1. methylated a-SiO$_{2}$ representing SiOCH, with surface densities of 2.8 nm⁻² for Si-CH$_{3}$ and 1.4 nm⁻² for OH, reaction O-H* + TiBr4 → O-TiBr3* + HBr, 1.45 nm² of surface per supercell: r2SCAN+rVV10 (remark: one patch of a glass that a learned potential made; the slab may have a lower form) QTAIM charge of the reacting O atom at the transition state -1.42 e, QTAIM charge of the reacting H atom at the transition state 0.45 e, QTAIM charge of the reacting Ti atom at the transition state 1.98 e, QTAIM charge of the reacting Br atom at the transition state -0.48 e
2. amorphous Si$_{3}$N$_{4}$ with 4.3×10¹⁴ cm⁻² NH$_{2}$ and 4.3×10¹⁴ cm⁻² NH, reaction [C2H3O2]* + Mo(MeCp)(CO)2(NO) → [C2H3O2]Mo(MeCp)(CO)(NO)* + CO (Mo(MeCp)(CO)2(NO) = dicarbonyl(methylcyclopentadienyl)(nitrosyl)molybdenum) at a full inhibitor layer of acetic acid (bound by AcOH + NH2* → C2H3O2* + NH3; 4.3 per nm²), less one molecule per cell,, 1.16 nm² of surface per supercell: r2SCAN+rVV10 (remark: one patch of a glass that a learned potential made; the slab has a lower form) QTAIM charge of the reacting O atom at the transition state -1.26 e, QTAIM charge of the reacting Mo atom at the transition state 1.58 e, QTAIM charge of the reacting C atom at the transition state 1.01 e
3. aminated monoclinic HfO$_{2}$(001), with 3.8 bridging NH$_{2}$ and 3.8 bridging OH per nm², etch step *Hf + *OH + HI(g) → *Hf-I + H2O(g) (HI turning OH into H2O), periodic surface cell, 1.06 nm² in area: r2SCAN+rVV10 (remark: the surface is metastable, as it has a lower form) Bader atomic charge of the reacting oxygen atom in the transition-state structure -1.30 e, Bader atomic charge of the reacting iodine atom in the transition-state structure -0.41 e, Bader atomic charge of the reacting hydrogen atom in the transition-state structure 0.29 e
4. amorphous TiO$_{2}$ with 4.1 OH/nm², reaction Ru(cymene)(chd) → Ru(cymene)* + chd (Ru(cymene)(chd) = (1,3-cyclohexadiene)(p-cymene)ruthenium), 1.46 nm² of surface per supercell: r2SCAN+rVV10 (remark: one patch of a glass that a learned potential made; the saddle covers only part of the step) QTAIM charge of the reacting O atom at the transition state -1.19 e, QTAIM charge of the reacting Ru atom at the transition state 0.83 e
5. amorphous Al$_{2}$O$_{3}$ with 7.2 OH/nm², reaction O-[C3H9Si]* + WCl5 → O-WCl4* + [C3H9Si]Cl at a full inhibitor layer of (dimethylamino)trimethylsilane (bound by SiMe3(NMe2) + H* → SiC3H9* + C2H7N; 2.7 per nm²), 1.11 nm² of surface per supercell: r2SCAN+rVV10 (remark: one patch of a glass that a learned potential made; the slab has a lower form) QTAIM charge of the reacting O atom at the transition state -1.31 e, QTAIM charge of the reacting Si atom at the transition state 2.85 e, QTAIM charge of the reacting W atom at the transition state 2.41 e, QTAIM charge of the reacting Cl atom at the transition state -0.60 e
6. clean Ru(0001), reaction [C5H6O2]H* + Hf(MeCp)2Me(OMe) → [C5H6O2]Hf(MeCp)2(OMe)* + CH4 (Hf(MeCp)2Me(OMe) = methoxo(methyl)bis(methylcyclopentadienyl)hafnium) at a full inhibitor layer of acetylacetone (enol) (bound by Hacac → C5H7O2* + ½ H2; 2.5 per nm²), less one molecule per cell,, 1.57 nm² of surface per supercell: r2SCAN+rVV10 QTAIM charge of the reacting O atom at the transition state -1.22 e, QTAIM charge of the reacting H atom at the transition state 0.47 e, QTAIM charge of the reacting Hf atom at the transition state 2.30 e, QTAIM charge of the reacting C atom at the transition state -0.49 e
7. bare Mo(110), reaction [CH2O]* + Mo(NtBu)2(NMe2)2 → NMe2* + [CH2O]Mo(NtBu)2(NMe2)* (Mo(NtBu)2(NMe2)2 = bis(tert-butylimido)bis(dimethylamido)molybdenum) at a full inhibitor layer of trimethoxy(propyl)silane (bound by Si(nPr)(OMe)3 → SiC5H13O2* + CH2O* + ½ H2; 2.0 per nm²), less one molecule per cell,, 1.54 nm² cell: r2SCAN+rVV10 QTAIM charge of the reacting O atom at the transition state -1.18 e, QTAIM charge of the reacting N atom at the transition state -1.20 e
8. amorphous WO$_{3}$ with an OH density of 4.1 nm⁻², as a model of native W oxide, reaction H2 → H* + H*, 1.46 nm² of surface per supercell: r2SCAN+rVV10 (remark: one patch of a glass that a learned potential made) QTAIM charge of the reacting O atom at the transition state -1.19 e, QTAIM charge of the reacting W atom at the transition state 2.91 e
9. hydroxylated m-ZrO$_{2}$(-111) with 4.5 bridging OH/nm², reaction O-H* + Ru(tmm)(CO)3 → O-Ru(CO)3(tmm·H)* (Ru(tmm)(CO)3 = tricarbonyl(trimethylenemethane)ruthenium) at a full inhibitor layer of acetylacetone (enol) (bound by Hacac + OH* → C5H7O2* + H2O; 3.0 per nm²), less one molecule per cell,, 1.33 nm² of surface per supercell: r2SCAN+rVV10 (remark: the reference layer relaxed to a lower form) QTAIM charge of the reacting O atom at the transition state -1.21 e, QTAIM charge of the reacting H atom at the transition state 0.33 e, QTAIM charge of the reacting Ru atom at the transition state 0.98 e, QTAIM charge of the reacting C atom at the transition state -0.20 e
10. amorphous Ta$_{2}$O$_{5}$ with 4.7 OH/nm², reaction O-H* + HfCl4 → O-HfCl3* + HCl at a full inhibitor layer of (dimethylamino)trimethylsilane (bound by SiMe3(NMe2) + H* → SiC3H9* + C2H7N; 3.9 per nm²), less one molecule per cell,, 1.27 nm² of surface per supercell: r2SCAN+rVV10 (remark: one patch of a glass that a learned potential made; the slab has a lower form) QTAIM charge of the reacting O atom at the transition state -1.27 e, QTAIM charge of the reacting H atom at the transition state 0.41 e, QTAIM charge of the reacting Hf atom at the transition state 2.48 e, QTAIM charge of the reacting Cl atom at the transition state -0.40 e
11. OH-covered Cu$_{2}$O(100) (5.6 bridging OH per nm²), a model for native Cu oxide, reaction O-H* + MoCl5 → O-MoCl4* + HCl at a full inhibitor layer of acetic acid (bound by AcOH + OH* → C2H3O2* + H2O; 5.6 per nm²), less one molecule per cell,, 1.43 nm² of surface per supercell: r2SCAN+rVV10 (remark: an unconfirmed saddle) QTAIM charge of the reacting O atom at the transition state -1.12 e, QTAIM charge of the reacting H atom at the transition state 0.46 e, QTAIM charge of the reacting Mo atom at the transition state 1.98 e, QTAIM charge of the reacting Cl atom at the transition state -0.43 e
12. bare TiN(100), reaction [C4H7O]* + Ru(dmbd)(CO)3 → [C4H7O]Ru(dmbd)(CO)2* + CO (Ru(dmbd)(CO)3 = tricarbonyl(2,3-dimethylbutadiene)ruthenium) at a full inhibitor layer of butanal (bound by butanal → C4H7O* + ½ H2; 5.6 per nm²), 1.78 nm² cell: r2SCAN+rVV10 (remark: a spectator ligand has slipped on or left its metal) QTAIM charge of the reacting O atom at the transition state -1.24 e, QTAIM charge of the reacting Ru atom at the transition state 0.99 e, QTAIM charge of the reacting C atom at the transition state 1.17 e
13. hydroxylated wurtzite ZnO(0001), with 5.6 bridging OH per nm², etch step *Zn + *OH + HF(g) → *Zn-F + H2O(g) (HF turning OH into H2O), periodic surface cell, 1.08 nm² in area: r2SCAN+rVV10 (remark: the polar slab has an unscreened field; the saddle covers only a later part of the step) Bader atomic charge of the reacting oxygen atom in the transition-state structure -1.25 e, Bader atomic charge of the reacting fluorine atom in the transition-state structure -0.81 e, Bader atomic charge of the reacting hydrogen atom in the transition-state structure 0.67 e
14. O-covered Ir(111) (8.8 O atoms per nm² on the terrace), etch step *IrO + *O → IrO2(g) (the Ir is an adatom, and takes O from the terrace), periodic surface cell, 1.02 nm² in area: r2SCAN+rVV10 Bader atomic charge of the reacting oxygen atom in the transition-state structure -0.75 e